Calculated properties

the reaction SiCl2I2* → SiClI2* + Cl* on Sc/Si-terminated ScSi(010) (axes c < a < b) by r2SCAN+rVV10//rev-vdW-DF2 (remark: the same calculation in rev-vdW-DF2 missed its lab check; a lower path, on which other bonds change too, may exist; it probably has a faster way to split; only an estimate, as no saddle converged; a reactant or product has no intact minimum) => energy of the transition state relative to the gas-phase reactant -0.63 eV
the reaction H2O* → OH* + H* on Ru(10-15) precovered with 5.9 C2H5 per nm², 1.35 nm² cell by RPBE//rev-vdW-DF2 (remark: the layer has a lower arrangement that the search missed; the search may have missed a lower arrangement of the layer; any barrier to entering the layer is left out) => energy of the transition state relative to the gas-phase reactant 1.22 eV